## MgNiTh2N4 (space group Pmm2), +3% shear strain between [001] and [100]
r²SCAN results
average DOS within approximately ±0.2 eV of the Fermi level: 0.191 states/eV per atom
strain energy per atom: 0.931 meV atom⁻¹
shearing stress: 0.672 GPa

## orthorhombic Pd2Co3La (space group Cmmm, #65), -3% uniaxial strain along [010], other dimensions held
r²SCAN results
average DOS within approximately ±0.2 eV of the Fermi level: 0.814 states/eV per atom
electron spin polarization in an energy window around E_F: -66.43 %
largest local magnetic moment (spin contribution): 1.912 μ_B
strain energy per atom: 9.024 meV atom⁻¹
uniaxial normal stress (compression negative): -6.225 GPa

## tetragonal Al2Cu2Pd2TiNb (space group P-4m2, #115)
HSE results
average DOS within approximately ±0.2 eV of the Fermi level: 0.222 states/eV per atom

## trigonal TlSbTeO6 (space group P312, #149), +1% biaxial strain in the (0001) plane
r²SCAN results
strain energy per atom: 2.510 meV atom⁻¹
mean biaxial stress (tension positive): 2.390 GPa

## 15R-ZnS (space group R3m, #160), +2.4% uniaxial strain along [11-20]
GGA-PBEsol results
softest optical mode frequency at q = 0 (negative if unstable): 47.47 cm⁻¹
average high-frequency dielectric constant: 6.046
static refractive index n(0) averaged over directions: 2.459
experimental value: unstrained ZnS (phase not stated): refractive index = 2.37 (single value); unstrained ZnS (zinc blende, F-43m): electronic permittivity = 5.1

## monoclinic HfRb2Cl2I4 (space group C2/m, #12)
HSEsol results
remark: without LO-TO splitting
top zone-centre optical mode: 298 cm⁻¹

## trigonal SnRu3Ti2 (space group P-3m1, #164), on the lattice of Sc2Ru3Sn
GGA-PBEsol results
calculated band-gap energy: 0.23 eV

## rhombohedral Li2TeI6 (space group R-3, #148)
optB88-vdW results
ΔH_f: -1.02 eV atom⁻¹